First-principles data

According to transition-state theory on rev-vdW-DF2//r2SCAN+rVV10, tetrakis(dimethylamido)hafnium adsorbed on a full inhibitor layer of pivalic acid (bound by tBuCOOH + OH* → C5H9O2* + H2O; 2.8 per nm²) on amorphous SiO2 with 4.1 OH per nm² (1.45 nm² cell, gas at 10 Pa) (remark: not checked against measurements; one patch of a glass that a learned potential made; the slab has a lower form; with estimated vibrations) has a log10 of the equilibrium fractional coverage by the intact molecule at 250 °C, ignoring reactions of -9.2.

According to r2SCAN ΔSCF on r2SCAN+rVV10 geometries, a surface Zr atom (bonded to 6 N; 2.3 Å below the surface's top heavy atom; one of 13 alike) of clean (100) surface of ZrN (remark: its lab check passed, but had no case like this; its calibration, in a metal, may not carry over) has a BE(Zr 3d5/2) relative to the Fermi edge with single-line experimental calibration of 179.58 eV.